First-principles data

Calculations on the Si_Ti substitution in the TiN(001)/amorphous HfO2/TiN(001) sandwich containing 5.2 extra O per nm² (interface #1, 0.9 Å from the electrode's outermost atomic layer, first shell of 5 N and 1 O, 8.6×10¹³/cm²) with hybrid DFT (HSE06) (remark: one site in one model; the defect moves or rebonds away from this site; includes another atom's leaving its site; only its sign was checked against measurements) yield an electron Schottky barrier shift (positive if the effective work function rises) of -0.47 eV.